DFT results

formula & symmetry & theory & polycrystalline shear wave velocity [km s⁻¹] & Debye temperature from elastic wave velocities [K] \\
\hline
CoNi3Ga4Ge4 & I-42m & PET-OMat-S (machine-learned potential) & 2.519 & 341.1 \\
KRbLaBiSe$_4$ & P2/m & PBEsol & 1.933 & 202.6 \\
ScBrI$_2$ & P2$_1$/m & PBEsol & 1.232 & 121.0 \\
GaAl2PAs2 & P3m1 & PBEsol & 3.345 & 395.1 \\